DFT results

| compound | case | method | saddle-point energy with respect to the gaseous reactant [eV] | difference in gas-referenced transition-state energy between the covered and clean surfaces (covered − clean) [eV] |
|---|---|---|---|---|
| reaction Ru(C6H6)(chd)* → Ru(cyclo[CCHCHCHCHCH])(chd)* + H* on Ru(10-15) precovered with 11.8 H per nm² | 1.69 nm² cell, chd: 1,3-cyclohexadiene | RPBE//rev-vdW-DF2 | 1.47 | 2.21 |